Calculations on a surface Hf atom (bonded to 6 O, and to S of the adsorbate; 1.8 Å below the adsorbate-free surface's top heavy atom) beside intact adsorbed EtSH on hydroxylated monoclinic HfO₂(-111) surface (2.3 terminal OH/nm², 2.3 bridging OH/nm²) (0.76 nm⁻² coverage) with r²SCAN ΔSCF on r²SCAN+rVV10 geometries (remark: its lab check passed, but had no case like this; its calibration, in a metal, may not carry over; less sure for a transition metal in a compound) yield a Hf 4f7/2 core-level binding energy (CLBE, from the surface's pre-adsorption vacuum level, aligned to one measured peak) of 21.43 eV.
With r²SCAN ΔSCF on r²SCAN+rVV10 geometries, we obtain for a Hf atom (in C5H7HfO2; bonded to 2 O and 5 C, and to O of the surface) of the adsorbed product of the step O-Hf(C5H5)(NMe2)(OH)* + H2O → O-Hf(C5H5)(OH)2* + HNMe2 (earlier: HfCp(NMe2)3 binds at O-H and loses NMe2 as HNMe2, then H2O replaces the grafted group's NMe2 with OH, releasing HNMe2) on SiO₂(101) (α-cristobalite, single SiOH: 4.9 nm⁻²) (0.61 nm⁻² coverage) (remark: its lab check passed, but had no case like this; its calibration, in a metal, may not carry over; the product may have lower forms; less sure for a transition metal in a compound) a Hf 4f7/2 core-level binding energy (CLBE, from the surface's pre-adsorption vacuum level, aligned to one measured peak) of 22.38 eV.
With PBEsol ΔSCF on r²SCAN+rVV10 geometries, we obtain for a Hf atom (in C6H18HfN3; bonded to 3 N, and to N of the surface) of the adsorbed product of the step Hf(NMe2)4 → Hf(NMe2)3* + NMe2* on bare (100) face of TiN (0.86 nm⁻² coverage) (remark: its lab check passed, but had no case like this; the program warned about the relaxation's electronic state; its calibration, in a metal, may not carry over; the product may have lower forms; less sure for a transition metal in a compound) a Hf 4f7/2 binding energy (referenced to the Fermi level, calibrated to one measured line) of 15.27 eV.
Calculations on a Hf atom (in C7H12HfNO; bonded to O, N and 5 C, and to 2 O of the surface) of the adsorbed product of the step O-Hf(C5H5)(NMe2)2* + H2O → O-Hf(C5H5)(NMe2)(OH)* + HNMe2 (earlier: HfCp(NMe2)3 binds at O-H and loses NMe2 as HNMe2) on hydroxylated m-ZrO₂(-111) at a bridging OH coverage of 4.5 nm⁻² (0.75 nm⁻² coverage) with PBEsol ΔSCF on r²SCAN+rVV10 geometries (remark: its lab check passed, but had no case like this; its calibration, in a metal, may not carry over; the product may have lower forms; less sure for a transition metal in a compound) yield a Hf 4f7/2 core-level binding energy (CLBE, from the surface's pre-adsorption vacuum level, aligned to one measured peak) of 20.52 eV.
Calculations on a Hf atom (in Cl3Hf; bonded to 3 Cl, and to 2 N of the surface) of the adsorbed product of the step N-H* + HfCl4 → N-HfCl3* + HCl on GaN(10-10) with one NH₂ on each surface Ga atom and one H on each surface N atom (1.01 nm⁻² coverage) with r²SCAN ΔSCF on r²SCAN+rVV10 geometries (remark: its lab check passed, but had no case like this; its calibration, in a metal, may not carry over; the product may have lower forms; less sure for a transition metal in a compound) yield a Hf 4f7/2 core-level binding energy (CLBE, from the surface's pre-adsorption vacuum level, aligned to one measured peak) of 20.53 eV.
Calculations on a Hf atom (in C9H24HfN3; bonded to 3 N, and to O of the surface) of the adsorbed product of the step O-H* + Hf(NEtMe)4 → O-Hf(NEtMe)3* + HNEtMe on Si(100)-(2×1) with every dimer capped by one OH and one H, the OH groups aligned on one side of the row (0.85 nm⁻² coverage) with HSE06 ΔSCF on r²SCAN+rVV10 geometries (remark: its lab check passed, but had no case like this; its calibration, in a metal, may not carry over; the product may have lower forms; less sure, as electrons probably drifted into a level that the hole pulls down; less sure for a transition metal in a compound) yield a Hf 4f7/2 core-level binding energy (CLBE, from the surface's pre-adsorption vacuum level, aligned to one measured peak) of 20.06 eV.
Calculations on a Hf atom (in C9H24HfN3; bonded to 3 N, and to 3 O of the surface) of the adsorbed product of the step Hf(NEtMe)4 → Hf(NEtMe)3* + NEtMe* on bare alpha-Al₂O₃ (0001) (0.73 nm⁻² coverage) with HSE06 ΔSCF on r²SCAN+rVV10 geometries (remark: its lab check passed, but had no case like this; its calibration, in a metal, may not carry over; the product may have lower forms; less sure, as electrons probably drifted into a level that the hole pulls down; less sure for a transition metal in a compound) yield a Hf 4f7/2 core-level binding energy (CLBE, from the surface's pre-adsorption vacuum level, aligned to one measured peak) of 21.67 eV.
Calculations on a Hf atom (in Cl3Hf; bonded to 3 Cl, and to O of the surface) of the adsorbed product of the step O-H* + HfCl4 → O-HfCl3* + HCl on β-Si₃N₄(0001) slab terminated by 6.0 OH and 6.0 NH per square nanometer of surface (0.67 nm⁻² coverage) with HSE06 ΔSCF on r²SCAN+rVV10 geometries (remark: its lab check passed, but had no case like this; the surface is metastable, as it has a lower form; its calibration, in a metal, may not carry over; the product may have lower forms; less sure, as electrons probably drifted into a level that the hole pulls down; less sure for a transition metal in a compound) yield a Hf 4f7/2 core-level binding energy (CLBE, from the surface's pre-adsorption vacuum level, aligned to one measured peak) of 23.42 eV.